First-principles data

Formula, Space group, Case, Functional, Remark, Result, observed
KAuO, I4/mmm, -, r2SCAN, -, average volume per atom 21.7 Å^3/atom, -
Na3LaTa4O12F2, No. 166, -, HSE06, -, calculated minimum direct energy gap 5.36 eV, -
Ca2Ni3O8, No. 12, "(31-1) slab, no spin", r2SCAN, -, surface energy γ 1.09 J m⁻², -
LiNi4Zn3, No. 47, -, r2SCAN, -, average volume per atom 11.3 Å^3/atom, -
In3Al8Sb12As, No. 1, -, HSEsol, -, average volume per atom 30.2 Å^3/atom, -
Bi4As2Se3, No. 164, Mg atom occupying a Bi lattice site (Mg_Bi), "derived from HSE06, and from a hydrogen-like model (on r²SCAN+rVV10's band mass), and from the study of a defect (r²SCAN+rVV10, against HSE06's band edges)", -, "E_f(ionized Mg, EF = E_VBM) 1.06 eV", -
SrCrZr7O16, No. 1, -, r²SCAN0, -, calculated bandgap 5.30 eV, -
ZnTe, -, -, HSE06, -, total magnetic moment per atom 0.00 μ_B/atom, -
Ga4SnSb2Te, No. 115, -, r²SCAN+rVV10, -, average volume per atom 29.2 Å^3/atom, -
Cu4Al3, No. 148, -, RPBE, -, nitrogen adsorption energy calculated with the RPBE functional -0.08 eV, -
Ni, -, -, PBEsol, -, surface energy weighted by Wulff facet area fractions 2.468 J m⁻²; ECS flatness 1; equilibrium crystal shape (ECS) elongation 1; ECS sphericity 0.94; energy of formation for a particle 5 nanometres in size 0.205 eV per atom, mean surface energy 1.82 J/m²
La28CoPd11, Cm, -, r2SCAN, the magnetic order is undecided, total magnetic moment per atom 0.00 μ_B/atom, -
Hf7Re(P2O7)8, No. 1, -, r2SCAN, -, crystal density 4.06 g/cc; formation energy ΔEcp relative to the most competing phases 1 meV atom⁻¹; E_coh 6.10 eV per atom, -
Li2Au4In3, No. 12, -, r2SCAN, -, ΔEf -0.36 eV per atom, -
CaPbTe2, No. 141, (100) slab, r²SCAN+rVV10, -, surface energy γ 0.37 J m⁻², -
CuCd2GaSe4, No. 121, -, r2SCAN, -, total magnetic moment per atom 0.00 μ_B/atom, -
YBi3O6, No. 206, -, r2SCAN, -, average volume per atom 16.5 Å^3/atom, -
OsZn8Ge7As12P4, P1, -, r2SCAN, -, compression modulus 75 GPa, -
TbFeSi2, No. 63, -, r2SCAN, -, compression modulus 118 GPa, -
Hf2Ti2N3, No. 12, (31-1) slab, RPBE, -, nitrogen adsorption energy calculated with the RPBE functional -2.08 eV, -
TiRh2, No. 65, -, r2SCAN, -, compression modulus 231 GPa, -
Mg6GeO8, No. 225, -, r2SCAN, -, shear modulus G 113 GPa; Young modulus 272 GPa, -
Ba2PrGaS5, Fmmm, -, r2SCAN, -, shear modulus G 33 GPa; Young modulus 84 GPa, -
Tl2ThSe3, No. 11, (101) slab, r²SCAN+rVV10, perhaps lowered by a distortion, surface energy γ 0.34 J m⁻², -